Computed values

At the r²SCAN+rVV10//rev-vdW-DF2 level, an adlayer of atomic W on W(110) (1.14 nm² surface supercell) (remark: not checked against measurements) shows an average formation energy per adsorbate at a coverage of 0.9 nm⁻², relative to bulk W of 1.36 eV and an average formation energy per adsorbate at a coverage of 14.1 nm⁻², relative to bulk W of 0.01 eV.

According to RPBE//rev-vdW-DF2, an adlayer of C2H5 on Ru(0001) (1.02 nm² cell) has an E_form per adsorbate (mean, 1.0 nm⁻², reference states CH4(g), H2(g)) of 1.64 eV, an E_form per adsorbate (mean, 2.9 nm⁻², reference states CH4(g), H2(g)) of 1.71 eV, an E_form per adsorbate (mean, 3.9 nm⁻², reference states CH4(g), H2(g)) of 1.77 eV, an E_form per adsorbate (mean, 4.9 nm⁻², reference states CH4(g), H2(g)) of 1.86 eV, an E_form per adsorbate (mean, 5.9 nm⁻², reference states CH4(g), H2(g)) of 1.95 eV and an E_form per adsorbate (mean, 6.9 nm⁻², reference states CH4(g), H2(g)) of 2.07 eV.

According to r²SCAN+rVV10//rev-vdW-DF2, hydrogen adatom layer on the silicon-terminated NiSi2(111) surface (1.15 nm² surface supercell) (remark: not checked against measurements; the surface itself rearranges) has an average formation energy per adsorbate at a coverage of 15.6 nm⁻², relative to gas-phase H2 of -0.12 eV, an average formation energy per adsorbate at a coverage of 18.2 nm⁻², relative to gas-phase H2 of -0.07 eV and an average formation energy per adsorbate at a coverage of 23.4 nm⁻², relative to gas-phase H2 of 0.04 eV.

According to optB88-vdW//rev-vdW-DF2, NH2* on Si-terminated PtSi(011) (axis setting b < a < c) (1.58 nm² surface supercell) (remark: not checked against measurements; lies above a mixture of thinner and denser layers in rev-vdW-DF2) has an E_form per adsorbate (mean, 5.7 nm⁻², reference states NH3(g), H2(g)) of -1.06 eV and an E_form per adsorbate (mean, 6.3 nm⁻², reference states NH3(g), H2(g)) of -0.96 eV.

At the optB88-vdW//rev-vdW-DF2 level, NH2 on Al-terminated theta-CuAl2(001) (1.46 nm² surface supercell) (remark: not checked against measurements; the surface itself rearranges) shows an E_form per adsorbate (mean, 8.2 nm⁻², reference states NH3(g), H2(g)) of -1.01 eV and an E_form per adsorbate (mean, 10.9 nm⁻², reference states NH3(g), H2(g)) of -0.95 eV.

According to rev-vdW-DF2, an adlayer of CoCp on Al/Co-terminated CoAl(110) (0.91 nm² surface supercell) (remark: not checked against measurements) has an adsorbate formation energy averaged over the layer, 1.1 nm⁻², with chemical potentials set by Co(s), CH4(g) and H2(g) of 4.89 eV, an adsorbate formation energy averaged over the layer, 3.3 nm⁻², with chemical potentials set by Co(s), CH4(g) and H2(g) of 5.18 eV and an adsorbate formation energy averaged over the layer, 4.4 nm⁻², with chemical potentials set by Co(s), CH4(g) and H2(g) of 5.46 eV.

According to r²SCAN+rVV10//rev-vdW-DF2, adsorbed N(CH3)2 on the (111) surface of molybdenum (1.2 nm² surface supercell) (remark: a forced packing, past saturation) has a mean energy of formation per adspecies at a surface density of 6.7 nm⁻², relative to CH4(g), NH3(g) and H2(g) of 1.52 eV and a mean energy of formation per adspecies at a surface density of 7.5 nm⁻², relative to CH4(g), NH3(g) and H2(g) of 2.05 eV.

According to rev-vdW-DF2, a layer of (CH3)3CN adsorbed on the silicon-terminated (10-11) face of hexagonal-phase MoSi2 (1.07 nm² surface supercell) (remark: not checked against measurements) has a mean energy of formation per adspecies at a surface density of 0.9 nm⁻², relative to CH4(g), NH3(g) and H2(g) of 1.69 eV, a mean energy of formation per adspecies at a surface density of 1.9 nm⁻², relative to CH4(g), NH3(g) and H2(g) of 1.76 eV, a mean energy of formation per adspecies at a surface density of 2.8 nm⁻², relative to CH4(g), NH3(g) and H2(g) of 1.93 eV and a mean energy of formation per adspecies at a surface density of 3.7 nm⁻², relative to CH4(g), NH3(g) and H2(g) of 2.13 eV.

At the RPBE//rev-vdW-DF2 level, an overlayer of NH2 on Si-terminated TaSi2(10-12) (1.53 nm² surface supercell) (remark: not checked against measurements; the surface itself rearranges; lies above a mixture of thinner and denser layers in rev-vdW-DF2) shows an E_form per adsorbate (mean, 13.8 nm⁻², reference states NH3(g), H2(g)) of 0.17 eV.

According to RPBE//rev-vdW-DF2, an overlayer of CN on Si-terminated NbSi2(10-12) (1.53 nm² surface supercell) (remark: not checked against measurements; the surface itself rearranges; at best metastable in rev-vdW-DF2; may be far too high, as forms that rebuild the surface were set aside) has a mean energy of formation per adspecies at a surface density of 13.0 nm⁻², relative to CH4(g), NH3(g) and H2(g) of 3.18 eV.

At the RPBE//rev-vdW-DF2 level, NH adlayer on the Hf/N-terminated HfN(100) surface (1.03 nm² surface supercell) (remark: not checked against measurements; at best metastable in rev-vdW-DF2; the program warned about an electronic state; may be far too high, as forms that rebuild the surface were set aside) shows an E_form per adsorbate (mean, 5.8 nm⁻², reference states NH3(g), H2(g)) of 0.09 eV.

At the r²SCAN+rVV10//rev-vdW-DF2 level, an adlayer of SiF on Si-terminated Mo5Si3(110) (1.01 nm² cell) (remark: not checked against measurements) shows a mean energy of formation per adspecies at a surface density of 1.0 nm⁻², relative to HF(g), SiH4(g) and H2(g) of -1.69 eV, a mean energy of formation per adspecies at a surface density of 4.0 nm⁻², relative to HF(g), SiH4(g) and H2(g) of -1.60 eV, a mean energy of formation per adspecies at a surface density of 8.0 nm⁻², relative to HF(g), SiH4(g) and H2(g) of -1.53 eV, a mean energy of formation per adspecies at a surface density of 9.9 nm⁻², relative to HF(g), SiH4(g) and H2(g) of -1.45 eV and a mean energy of formation per adspecies at a surface density of 11.9 nm⁻², relative to HF(g), SiH4(g) and H2(g) of -1.26 eV.

At the optB88-vdW//rev-vdW-DF2 level, an atomic hydrogen overlayer on the Ni/Si-terminated (010) surface of NiSi (b < a < c setting) (1.16 nm² surface supercell) (remark: not checked against measurements) shows an average formation energy per adsorbate at a coverage of 0.9 nm⁻², relative to gas-phase H2 of -0.45 eV, an average formation energy per adsorbate at a coverage of 3.5 nm⁻², relative to gas-phase H2 of -0.47 eV, an average formation energy per adsorbate at a coverage of 6.9 nm⁻², relative to gas-phase H2 of -0.47 eV, an average formation energy per adsorbate at a coverage of 10.4 nm⁻², relative to gas-phase H2 of -0.35 eV, an average formation energy per adsorbate at a coverage of 13.9 nm⁻², relative to gas-phase H2 of -0.26 eV and an average formation energy per adsorbate at a coverage of 17.3 nm⁻², relative to gas-phase H2 of -0.14 eV.

According to r²SCAN+rVV10//rev-vdW-DF2, C2H5 adlayer on the Al/Ir-terminated IrAl(110) surface (1.02 nm² surface supercell) (remark: not checked against measurements; a forced packing, past saturation) has an E_form per adsorbate (mean, 9.8 nm⁻², reference states CH4(g), H2(g)) of 2.07 eV.

According to optB88-vdW//rev-vdW-DF2, an adlayer of atomic Ni on Ni(111) (0.85 nm² surface supercell) (remark: not checked against measurements) has an average formation energy per adsorbate at a coverage of 1.2 nm⁻², relative to bulk Ni of 1.11 eV and an average formation energy per adsorbate at a coverage of 18.9 nm⁻², relative to bulk Ni of 0.01 eV.

At the optB88-vdW//rev-vdW-DF2 level, an adlayer of MeCp on Rh(211) (1.78 nm² cell) (remark: not checked against measurements) shows an E_form per adsorbate (mean, 0.6 nm⁻², reference states CH4(g), H2(g)) of 3.95 eV, an E_form per adsorbate (mean, 1.1 nm⁻², reference states CH4(g), H2(g)) of 3.97 eV, an E_form per adsorbate (mean, 1.7 nm⁻², reference states CH4(g), H2(g)) of 4.07 eV, an E_form per adsorbate (mean, 2.2 nm⁻², reference states CH4(g), H2(g)) of 4.12 eV, an E_form per adsorbate (mean, 2.8 nm⁻², reference states CH4(g), H2(g)) of 4.47 eV and an E_form per adsorbate (mean, 3.4 nm⁻², reference states CH4(g), H2(g)) of 4.86 eV.

At the RPBE//rev-vdW-DF2 level, an adlayer of CH on Sc/Si-terminated ScSi(010) (axes c < a < b) (1.16 nm² cell) (remark: not checked against measurements; the program warned about an electronic state) shows an E_form per adsorbate (mean, 0.9 nm⁻², reference states CH4(g), H2(g)) of 1.67 eV, an E_form per adsorbate (mean, 3.4 nm⁻², reference states CH4(g), H2(g)) of 1.73 eV, an E_form per adsorbate (mean, 5.2 nm⁻², reference states CH4(g), H2(g)) of 1.72 eV, an E_form per adsorbate (mean, 6.9 nm⁻², reference states CH4(g), H2(g)) of 1.77 eV, an E_form per adsorbate (mean, 7.7 nm⁻², reference states CH4(g), H2(g)) of 1.76 eV and an E_form per adsorbate (mean, 8.6 nm⁻², reference states CH4(g), H2(g)) of 1.82 eV.

At the rev-vdW-DF2 level, atomic O overlayer on the Al-Ni co-terminated (110) face of NiAl (0.94 nm² surface supercell) (remark: not checked against measurements; the surface itself rearranges) shows an average formation energy per adsorbate at a coverage of 10.7 nm⁻², relative to gas-phase O2 of -3.47 eV, an average formation energy per adsorbate at a coverage of 12.8 nm⁻², relative to gas-phase O2 of -3.41 eV and an average formation energy per adsorbate at a coverage of 13.8 nm⁻², relative to gas-phase O2 of -3.33 eV.

According to rev-vdW-DF2, aluminum adlayer on aluminum-terminated Al3Ti(110) (1.4 nm² surface supercell) (remark: not checked against measurements; lies above a mixture of thinner and denser layers in rev-vdW-DF2) has an average formation energy per adsorbate at a coverage of 8.6 nm⁻², relative to bulk Al of 0.00 eV, an average formation energy per adsorbate at a coverage of 10.7 nm⁻², relative to bulk Al of 0.00 eV, an average formation energy per adsorbate at a coverage of 12.9 nm⁻², relative to bulk Al of 0.01 eV and an average formation energy per adsorbate at a coverage of 15.0 nm⁻², relative to bulk Al of 0.01 eV.

At the r²SCAN+rVV10//rev-vdW-DF2 level, an adlayer of atomic C on Al-terminated γ-TiAl(110) (1.37 nm² surface supercell) (remark: not checked against measurements; the surface itself rearranges; lies above a mixture of thinner and denser layers in rev-vdW-DF2; the slab's lower magnetic state isn't used) shows an E_form per adsorbate (mean, 4.4 nm⁻², reference states CH4(g), H2(g)) of 1.57 eV and an E_form per adsorbate (mean, 6.6 nm⁻², reference states CH4(g), H2(g)) of 1.56 eV.

At the optB88-vdW//rev-vdW-DF2 level, an adlayer of SiH3 on Si-terminated tetragonal WSi2(112) (1.24 nm² cell) (remark: not checked against measurements) shows an E_form per adsorbate (mean, 7.2 nm⁻², reference states SiH4(g), H2(g)) of -0.45 eV and an E_form per adsorbate (mean, 9.6 nm⁻², reference states SiH4(g), H2(g)) of -0.13 eV.

According to rev-vdW-DF2, B-covered Ir(111) surface (atomic B adlayer) (1.03 nm² surface supercell) has an E_form per adsorbate (mean, 1.0 nm⁻², reference states BH3(g), H2(g)) of -1.48 eV, an E_form per adsorbate (mean, 3.9 nm⁻², reference states BH3(g), H2(g)) of -1.37 eV, an E_form per adsorbate (mean, 7.8 nm⁻², reference states BH3(g), H2(g)) of -1.28 eV, an E_form per adsorbate (mean, 9.7 nm⁻², reference states BH3(g), H2(g)) of -1.26 eV, an E_form per adsorbate (mean, 11.6 nm⁻², reference states BH3(g), H2(g)) of -1.25 eV and an E_form per adsorbate (mean, 23.3 nm⁻², reference states BH3(g), H2(g)) of -1.15 eV.

At the r²SCAN+rVV10//rev-vdW-DF2 level, the CH adlayer on the Si-terminated HfSi(210) surface (b < c < a) (1.07 nm² surface supercell) (remark: not checked against measurements) shows an E_form per adsorbate (mean, 11.2 nm⁻², reference states CH4(g), H2(g)) of 1.68 eV.

According to RPBE//rev-vdW-DF2, an overlayer of C2H5 on Al-terminated RuAl(100) (1.07 nm² surface supercell) (remark: not checked against measurements) has an E_form per adsorbate (mean, 8.4 nm⁻², reference states CH4(g), H2(g)) of 2.21 eV and an E_form per adsorbate (mean, 9.3 nm⁻², reference states CH4(g), H2(g)) of 2.53 eV.

According to r²SCAN+rVV10//rev-vdW-DF2, an adlayer of TiCp on Si-terminated C49-TiSi2(021) (axes a < c < b) (1.36 nm² surface supercell) (remark: not checked against measurements; at best metastable in rev-vdW-DF2; a forced packing, past saturation) has an adsorbate formation energy averaged over the layer, 5.2 nm⁻², with chemical potentials set by Ti(s), CH4(g) and H2(g) of 5.01 eV.

According to rev-vdW-DF2, an adlayer of atomic H on Mo/N-terminated β-Mo2N(001) (1.08 nm² cell) (remark: not checked against measurements) has an average formation energy per adsorbate at a coverage of 0.9 nm⁻², relative to gas-phase H2 of -0.47 eV, an average formation energy per adsorbate at a coverage of 3.7 nm⁻², relative to gas-phase H2 of -0.45 eV, an average formation energy per adsorbate at a coverage of 5.6 nm⁻², relative to gas-phase H2 of -0.41 eV, an average formation energy per adsorbate at a coverage of 7.4 nm⁻², relative to gas-phase H2 of -0.40 eV, an average formation energy per adsorbate at a coverage of 11.1 nm⁻², relative to gas-phase H2 of -0.35 eV and an average formation energy per adsorbate at a coverage of 13.0 nm⁻², relative to gas-phase H2 of -0.29 eV.

At the optB88-vdW//rev-vdW-DF2 level, atomic N overlayer on the Co-Si co-terminated (110) face of CoSi2 (1.21 nm² surface supercell) (remark: not checked against measurements; the surface itself rearranges) shows an average formation energy per adsorbate at a coverage of 4.9 nm⁻², relative to gas-phase N2 of -0.60 eV and an average formation energy per adsorbate at a coverage of 15.7 nm⁻², relative to gas-phase N2 of -0.53 eV.

At the RPBE//rev-vdW-DF2 level, CN adlayer on the N/Ti-terminated TiN(100) surface (1.07 nm² surface supercell) (remark: not checked against measurements) shows a mean energy of formation per adspecies at a surface density of 6.5 nm⁻², relative to CH4(g), NH3(g) and H2(g) of 3.35 eV, a mean energy of formation per adspecies at a surface density of 8.4 nm⁻², relative to CH4(g), NH3(g) and H2(g) of 3.48 eV, a mean energy of formation per adspecies at a surface density of 10.2 nm⁻², relative to CH4(g), NH3(g) and H2(g) of 3.82 eV and a mean energy of formation per adspecies at a surface density of 11.2 nm⁻², relative to CH4(g), NH3(g) and H2(g) of 4.01 eV.

According to r²SCAN+rVV10//rev-vdW-DF2, an adlayer of Cp on Ni-terminated δ-Ni2Si(100) (axes b < a < c) (1.57 nm² surface supercell) (remark: not checked against measurements) has an E_form per adsorbate (mean, 4.5 nm⁻², reference states CH4(g), H2(g)) of 6.19 eV.

According to optB88-vdW//rev-vdW-DF2, an adlayer of OH on Si-terminated Mo3Si(110) (1.35 nm² cell) (remark: not checked against measurements) has an E_form per adsorbate (mean, 0.7 nm⁻², reference states H2O(g), H2(g)) of -0.86 eV and an E_form per adsorbate (mean, 8.9 nm⁻², reference states H2O(g), H2(g)) of -0.95 eV.

At the optB88-vdW//rev-vdW-DF2 level, Ir adatoms on the Si-terminated (011) surface of IrSi (axes b < a < c) (1.57 nm² surface supercell) (remark: not checked against measurements; the surface itself rearranges; lies above a mixture of thinner and denser layers in rev-vdW-DF2; may be far too high, as forms that rebuild the surface were set aside) shows an average formation energy per adsorbate at a coverage of 10.2 nm⁻², relative to bulk Ir of 0.75 eV and an average formation energy per adsorbate at a coverage of 12.7 nm⁻², relative to bulk Ir of 0.65 eV.